First-principles data

CaMg5As4 [P-3m1] by SG4 (remark: doubtful) -> mean electronic dielectric constant ε$_∞$ 10.35, directionally averaged long-wavelength refractive index 3.217